{"compound": "Pt10AuAlP2", "space_group": "Pmmm, #47", "system": "neutral vacant phosphorus site, 28 atoms/cell", "method": "PW91", "electronic DOS in a window of about ±0.4 eV centered on the Fermi energy [states/eV per atom]": 0.651}
{"compound": "HfZr5N4", "space_group": "Pm", "method": "DFT-PBE", "electronic DOS in a window of about ±0.4 eV centered on the Fermi energy [states/eV per atom]": 0.502, "formation energy referenced to the R-3m phases of Hf3N2 and Zr3N2 [meV per atom]": -1.907}
{"compound": "pyrite-type platinum diantimonide", "space_group": "Pa-3, #205", "system": "gold substitutional on platinum, 1 in every 8 substituted", "method": "DFT-PBEsol", "electronic DOS in a window of about ±0.4 eV centered on the Fermi energy [states/eV per atom]": 0.241}
{"compound": "Li2Ga2AlSn", "space_group": "Cm, #8", "method": "DFT-PBEsol", "electronic DOS in a window of about ±0.4 eV centered on the Fermi energy [states/eV per atom]": 0.287}
{"compound": "ScRh3B", "space_group": "R-3m, #166", "method": "DFT (r2SCAN)", "electronic DOS in a window of about ±0.4 eV centered on the Fermi energy [states/eV per atom]": 0.494}
{"compound": "E-phase TiNiSi", "method": "DFT (LDA)", "electronic DOS in a window of about ±0.4 eV centered on the Fermi energy [states/eV per atom]": 0.567}
{"compound": "HfMoC", "space_group": "P3m1, #156", "system": "neutral vacant hafnium site, 27 atoms/cell", "method": "DFT (LDA)", "remark": "doubtful: the average over energy may be far from the value at the Fermi level itself, and can even change the other way", "electronic DOS in a window of about ±0.4 eV centered on the Fermi energy [states/eV per atom]": 0.641}
{"compound": "TaSi4C5", "space_group": "P3m1, #156", "system": "neutral vacant tantalum site, 40 atoms/cell", "method": "GFN1-xTB (tight binding)", "electronic DOS in a window of about ±0.4 eV centered on the Fermi energy [states/eV per atom]": 0.194}
{"compound": "Mg16In2Al3Sn3", "space_group": "P1, #1", "system": "far configuration", "method": "TPSS", "electronic DOS in a window of about ±0.4 eV centered on the Fermi energy [states/eV per atom]": 0.411}
{"compound": "Mn3Fe3Sb2P", "space_group": "P-6, #174", "method": "DFT-PBEsol", "remark": "doubtful: it relaxed to a cell whose proportions differ from the given one's by over 8%", "electronic DOS in a window of about ±0.4 eV centered on the Fermi energy [states/eV per atom]": 0.697, "spin polarization near the Fermi level [%]": -27.90, "maximum spin magnetic moment on a single atom [μ_B]": 2.984, "formation energy referenced to the P-62m phases of MnFeP and MnFeSb [meV per atom]": 1.585}
{"compound": "MnCoPdNi", "space_group": "Pmmm, #47", "method": "DFT-PBE", "electronic DOS in a window of about ±0.4 eV centered on the Fermi energy [states/eV per atom]": 1.150, "spin polarization near the Fermi level [%]": -27.52, "Hill shear modulus [GPa]": 72.83, "Hill Young's modulus EH [GPa]": 188.3, "maximum spin magnetic moment on a single atom [μ_B]": 3.355}
{"compound": "SnSb2S2Te2", "space_group": "R-3m, #166", "system": "neutral vacant tellurium site, 28 atoms/cell", "method": "DFT (LDA)", "electronic DOS in a window of about ±0.4 eV centered on the Fermi energy [states/eV per atom]": 0.394}